Computed values

1. diamond cubic elemental silicon [Fd-3m], Ru_i, charge 0, spin 1, about Td symmetry, nucleus: Ru with 10 Si at 2.43 to 2.74 Å, part of the defect and with the most spin: HSE06 (remark: transition-metal guests' couplings missed their lab check; the orbital term is left out, and may be large) principal ¹⁰¹Ru hyperfine value (smallest in size) 53.7 MHz, principal ¹⁰¹Ru hyperfine value (middle in size) 53.7 MHz, principal ¹⁰¹Ru hyperfine value (largest in size) 53.7 MHz, core-polarization part of the isotropic ¹⁰¹Ru hyperfine coupling 14.3 MHz
2. monoclinic HfO2 [P21/c], Ru on Hf's site, charge 0, spin 1, about C1 symmetry, nucleus: Ru with 6 O at 1.92 to 2.19 Å, part of the defect and with the most spin: HSE06 (remark: transition-metal guests' couplings missed their lab check; the orbital term is left out, and may be large) principal ¹⁰¹Ru hyperfine value (smallest in size) 39.7 MHz, principal ¹⁰¹Ru hyperfine value (middle in size) 67.3 MHz, principal ¹⁰¹Ru hyperfine value (largest in size) 113 MHz, core-polarization part of the isotropic ¹⁰¹Ru hyperfine coupling 21.9 MHz